Calculated properties

Formula & System & Method & Remark & Peak total electron-impact ionization cross section [Å²] \\
\hline
gaseous Mg(iPr)Cl & name: chloro(isopropyl)magnesium & binary-encounter-Bethe (BEB) theory on G0W0 levels//ωB97X-D3(BJ) & this method missed its lab check & 15.6 \\